DFT results

formula, space group, functional, result
Ca2Pt3InSi4, P-4m2, r²SCAN, single-crystal elastic constant C11 178 GPa; single-crystal elastic constant C12 74.0 GPa; single-crystal elastic constant C13 101 GPa; single-crystal elastic constant C33 194 GPa; single-crystal elastic constant C44 40.8 GPa; single-crystal elastic constant C66 29.2 GPa
Zr2ON2, "P1, triclinic", r²SCAN, single-crystal elastic constant C24 0.6 GPa; single-crystal elastic constant C25 0.0 GPa; single-crystal elastic constant C26 -6.2 GPa; single-crystal elastic constant C34 -0.5 GPa; single-crystal elastic constant C35 1.0 GPa; single-crystal elastic constant C36 6.2 GPa
cesium samarium copper selenide CsSm2CuSe4, "Cmcm, orthorhombic", r2SCAN+rVV10, single-crystal elastic constant C11 95.6 GPa; single-crystal elastic constant C12 35.6 GPa; single-crystal elastic constant C13 24.0 GPa; single-crystal elastic constant C22 74.4 GPa; single-crystal elastic constant C23 37.8 GPa; single-crystal elastic constant C33 88.2 GPa
Bi2TeSe2, R3m, r2SCAN+rVV10, single-crystal elastic constant C11 81.0 GPa; single-crystal elastic constant C12 22.3 GPa; single-crystal elastic constant C13 18.9 GPa; single-crystal elastic constant C33 34.3 GPa; single-crystal elastic constant C44 18.0 GPa; single-crystal elastic constant C14 -9.2 GPa